- W3ZrTi2N6 in P4/mmm, cell parameters taken from Hf3ZrTi2N6: HSE density of electronic states g(E) within roughly 0.4 eV on either side of the Fermi level 0.449 states/eV per atom
- Hf3TeSe in Cmcm: HSE12s density of electronic states g(E) within roughly 0.4 eV on either side of the Fermi level 0.311 states/eV per atom
- Sc3ZrCu2 in P4/mmm: SG4 density of electronic states g(E) within roughly 0.4 eV on either side of the Fermi level 1.000 states/eV per atom
- NbNi3 in Fmmm: LDA (VWN) density of electronic states g(E) within roughly 0.4 eV on either side of the Fermi level 0.522 states/eV per atom
- LaSi4Ge in Cm: r²SCAN density of electronic states g(E) within roughly 0.4 eV on either side of the Fermi level 0.419 states/eV per atom, maximum zone-centre phonon frequency ω_max of the modelled cell 401.9 cm⁻¹, mixing enthalpy with respect to Immm LaGe5 and Immm LaSi5 16.84 meV per atom
- Si3P4 in Fd-3m: HSE (remark: doubtful) density of electronic states g(E) within roughly 0.4 eV on either side of the Fermi level 0.246 states/eV per atom
- Co2Ni2AsP in Imma: WC (remark: doubtful: the average over energy may be far from the value at the Fermi level itself, and can even change the other way) density of electronic states g(E) within roughly 0.4 eV on either side of the Fermi level 0.454 states/eV per atom
- MgMnPt2 in Pmmm, +1.5% uniaxial strain along [110]: OFR2 density of electronic states g(E) within roughly 0.4 eV on either side of the Fermi level 0.328 states/eV per atom, maximum atom-resolved spin moment 3.977 μB
- ordered Sr2.5Ca0.5Ag2Hg in C2/m: SOGGA density of electronic states g(E) within roughly 0.4 eV on either side of the Fermi level 0.734 states/eV per atom
- MgMo2O4 in Fd-3m, at 3 GPa: r2SCAN+SOC density of electronic states g(E) within roughly 0.4 eV on either side of the Fermi level 0.462 states/eV per atom
- HfNb2Rh6Zn3 in Immm: r²SCAN density of electronic states g(E) within roughly 0.4 eV on either side of the Fermi level 0.568 states/eV per atom, maximum zone-centre phonon frequency ω_max of the modelled cell 228.8 cm⁻¹
- Rh3Pt6Zn2Cd in C2/m: HSE density of electronic states g(E) within roughly 0.4 eV on either side of the Fermi level 0.564 states/eV per atom, maximum zone-centre phonon frequency ω_max of the modelled cell 221.0 cm⁻¹